Calculated properties

[r2SCAN+rVV10] C5H7BrO2 [P212121]: a-axis hole effective mass = 3.3 m_e, b-axis hole mass m_h,b = 3.5 m_e
[DFT (r2SCAN)] InS [R-3m]: hole effective mass in the ab plane = 2.3 m_e, hole eff. mass (c direction) = 0.12 m_e
[DFT (r2SCAN)] Na3NpO4 [Fmmm]: hole eff. mass (c direction) = 3.7 m_e, a-axis hole effective mass = 15 m_e
[r2SCAN+rVV10] RbSrInBr6 [P-31c]: hole effective mass in the ab plane = 24 m_e, hole eff. mass (c direction) = 4.7 m_e
[DFT (r2SCAN)] LiCaP [Pnma]: a-axis hole effective mass = 0.30 m_e, hole eff. mass (c direction) = 0.76 m_e, b-axis hole mass m_h,b = 0.84 m_e
[r2SCAN+rVV10] CaAs4 [P41212]: hole effective mass in the ab plane = 1.9 m_e, hole eff. mass (c direction) = 3.6 m_e
[DFT (r2SCAN)] LiAgTcF6 [P-31c]: hole effective mass in the ab plane = 14 m_e, hole eff. mass (c direction) = 10 m_e
[DFT (r2SCAN)] Na4IrO5 [I4]: hole effective mass in the ab plane = 8.5 m_e
[r2SCAN+rVV10] Rb4US5 [I4/m]: hole eff. mass (c direction) = 4.5 m_e
[r2SCAN+rVV10] C14H22Cl4N4 [P-1]: hole effective mass at 10° from the b axis = 4.3 m_e, effective mass of holes in a direction inclined at 14° to [10−1] = 13 m_e, effective hole mass along a direction 27° from the a axis = 34 m_e
[r2SCAN+rVV10] RuHCl5 [C2/c]: b-axis hole mass m_h,b = 3.2 m_e, hole eff. mass (c direction) = 3.8 m_e, hole effective mass perpendicular to the bc plane = 50 m_e
[r2SCAN+rVV10] K2NdHoTe4 [P2/m]: a-axis hole effective mass = 0.38 m_e, b-axis hole mass m_h,b = 0.38 m_e, hole effective mass perpendicular to the ab plane = 2.1 m_e